Computed values

Within r2SCAN+rVV10, the reaction Si(OH)(OtBu)3 → C12H27O4Si* + H* (by O-H scission; Si(OH)(OtBu)3 = tris(tert-butoxy)(hydroxy)silane) at a full inhibitor layer of aniline (bound by aniline → C6H6N* + ½ H2; 1.9 per nm²) on clean Ru(0001) (1.57 nm² supercell) is found to have an O–H distance between the reacting atoms in the transition state of 1.40 angstrom, a H–Ru distance between the reacting atoms in the transition state of 2.14 angstrom and an O–Ru distance between the reacting atoms in the transition state of 2.39 angstrom.
Within optB88-vdW//r2SCAN+rVV10, the reaction [C2H6N]* + Ru(acac)2(CO)2 → [C2H6N]Ru(acac)2(CO)* + CO (Ru(acac)2(CO)2 = bis(acetylacetonato)dicarbonylruthenium) at a full inhibitor layer of bis(dimethylamino)dimethylsilane (bound by SiMe2(NMe2)2 → SiC4H12N* + C2H6N*; 1.1 per nm²) on bare TiN(100) (1.78 nm² cell) (remark: not checked against measurements; a structure isn't fully relaxed; from a constrained structure, not a true saddle; the true top may be higher) is found to have a TS energy relative to separated reactants of 1.25 eV and an E<sub>TS</sub> − E<sub>IS</sub>, with the adsorbed state as initial state (IS) of 2.47 eV.
Within transition-state theory on ωB97M-V//r2SCAN+rVV10, the reaction O-[C3H9Si]* + InMe3 → O-InMe2* + [C3H9Si]Me (InMe3 = trimethylindium) at a full inhibitor layer of (dimethylamino)trimethylsilane (bound by SiMe3(NMe2) + H* → SiC3H9* + C2H7N; 2.5 per nm²), less one molecule per cell, on amorphous HfO2 with 6.7 OH per nm² (1.19 nm² cell, gas at 10 Pa) (remark: not checked against measurements; one patch of a glass that a learned potential made; with estimated vibrations) is found to have a log10 of the net rate per site in s⁻¹ at 150 °C, ignoring competing reactions of -18.0, a log10 of the net rate per site in s⁻¹ at 250 °C, ignoring competing reactions of -14.9 and a log10 of the net rate per site in s⁻¹ at 350 °C, ignoring competing reactions of -12.9.
(2,4-dimethylpentadienyl)(ethylcyclopentadienyl)ruthenium adsorbed on a full inhibitor layer of butanethiol (bound by BuSH → C4H9S* + ½ H2; 6.1 per nm²) on clean Cu(111) (1.48 nm² supercell) was studied in r2SCAN+rVV10 (remark: not checked against measurements), where its molecular adsorption energy (negative if bound) equals -0.43 eV.
The reaction TaCl5 → TaCl4* + Cl* at a full inhibitor layer of aniline (bound by aniline → C6H6N* + ½ H2; 2.7 per nm²) on clean W(110) (surface cell area 1.48 nm², p = 10 Pa) was studied in transition-state theory on rev-vdW-DF2//r2SCAN+rVV10 (remark: not checked against measurements; an unconfirmed saddle; with estimated vibrations), where its log10 k<sub>fwd</sub> (k<sub>fwd</sub> in s⁻¹, adsorbed reactant) at 400 °C equals 12.3.
Within r2SCAN+rVV10, the reaction Mo(CO)6 → Mo(CO)5* + CO at a full inhibitor layer of (dimethylamino)dimethyl(octyl)silane (bound by SiMe2(nOct)(NMe2) + H* → SiC10H23* + C2H7N; 2.8 per nm²) on amorphous SiO<sub>2</sub> with 4.1 OH/nm² (1.45 nm² supercell) (remark: an unconfirmed saddle; one patch of a glass that a learned potential made; the slab has a lower form) is found to have a Mo–O distance between the reacting atoms in the transition state of 2.67 angstrom and a Mo–C distance between the reacting atoms in the transition state of 3.07 angstrom.